According to HSE06 on r²SCAN geometries, an O atom (bonded to 2 In, 1 Ga and 1 Zn; 3.03 Å from the defect) at an O vacancy holding two H (charge 0; as two H on metals; the missing O was bonded to 1 In and 2 Ga; nearest metals Ga at 2.0 Å, Ga at 2.0 Å, In at 2.4 Å, Zn at 2.9 Å and Zn at 3.0 Å) in InGaZnO4 (amorphous) (remark: such values missed their lab check; a learned potential made the glass) has a C_Q(¹⁷O) of 4.81 MHz.